DFT results

## Ta2W2S3Se5 (space group Pm), neutral Se interstitial, 24-atom cell
r²SCAN+D3(BJ) results
remark: doubtful: the cells may differ in a second way, such as a distortion that only some of them made, so their differences needn't come from the stated change
near-Fermi-level density of states (DOS, window half-width ≈ 0.4 eV): 0.298 states/eV per atom

## NiSi3Zr3 (space group C2/m)
r²SCAN results
near-Fermi-level density of states (DOS, window half-width ≈ 0.4 eV): 0.460 states/eV per atom